DFT results

crystal, space group, system, theory, result
Zn8TeSe7, F-43m, "gap: G0W0, wavelength: 1550, height: 310", "MPB, on r²SCAN with the gap of G₀W₀@r²SCAN", min. pitch of two adjacent waveguides operating at 1550 nm 1654 nm
rhombohedral PtAu₂Sn₄, R3̄m, -, r²SCAN+rVV10, cell volume per atom 22.7 Å³/atom
triclinic Ga₂AlAsSe₃, P1, -, r2SCAN meta-GGA, magnetic moment 0.00 Bohr magnetons per atom
tetragonal BeCN₂, I4̄m2, -, r2SCAN meta-GGA, D_calc 2.15 g/cm^3; formation energy with respect to competing phases 57 meV/atom; energy of cohesion 5.78 eV per atom
hexagonal Ba₃(BO₃)P, P6₃/mmc, -, HSE06 hybrid DFT, calculated band gap 2.27 eV
wurtzite-derived ZnTiN₂, -, -, Boltzmann equation in the hybrid HSE06, "proportion of lattice thermal conductivity due to interband phonon tunnelling at 300 K (Boltzmann transport, HSE06) 0.92 %; lattice thermal conductivity anisotropy ratio κ_max/κ_min at 300 K (BTE, HSE06) 1.03; LTC in the most thermally resistive direction at 300 K from the phonon Boltzmann equation at the HSE06 level 24.63 W m-1 K-1; mean relative phonon linewidth at 300 K (HSE06) 1.2 %; average lattice thermal conductivity at 300 K from the Boltzmann transport equation (HSE06) 24.95 W m-1 K-1"
monoclinic Ag₂ZnSnTe₃Se, Cm, -, GGA-PBEsol, cell volume per atom 29.7 Å³/atom
tetragonal CaPdF₄, I4/mcm, -, r2SCAN meta-GGA, electronic contribution to the dielectric constant 2.78
tetragonal Ba₃TiO₅, P4/ncc, -, r2SCAN meta-GGA, cell volume per atom 17.9 Å³/atom
rhombohedral LiTbSe₂, R3̄m, -, r2SCAN meta-GGA, shear modulus G 27 GPa; Young modulus 67 GPa
hexagonal V₅Ge₃B, P6₃/mcm, -, r2SCAN meta-GGA, magnetic moment 0.00 Bohr magnetons per atom
alpha-Ti₃AlC₂, -, spin-orbit: if heavy, r2SCAN meta-GGA, "phonon-limited resistivity at 300 K along the most conductive direction (r2SCAN, with any spin-orbit correction) 12.36 μΩ-cm; ρ_max/ρ_min over directions (r2SCAN, SOC-corrected where applicable) 5.21; ρph(77 K) from Ziman's formula (r2SCAN, with any SOC correction) 1.03 μΩ-cm; temperature coefficient of the phonon-limited resistivity at 300 K (r2SCAN, with any spin-orbit correction) 0.457 % per K; electron momentum relaxation time at 300 K (Drude model) 26.6 fs; r2SCAN plasma frequency 3.29 eV"
rhombohedral As₂Te₂S, R3̄m, -, Boltzmann equation in r²SCAN+rVV10, average phonon linewidth-to-frequency ratio at 300 K from the Boltzmann transport equation with r2SCAN 38.94 %
rhombohedral CdAlSbTe, R3m, -, r²SCAN's bands fitted to HSE06's (with spin-orbit coupling), "band-gap energy of the bands employed, from HSE06 with spin-orbit coupling (SOC) 1.44 eV"
monoclinic LaBiS₃, P2₁/m, -, r²SCAN+rVV10, ΔHf -1.46 eV per atom
orthorhombic Cd₂ZnSe₃, Imm2, -, "full matrix elements in PBEsol, on HSE06's bands", μn computed using full matrix elements 870 cm²/Vs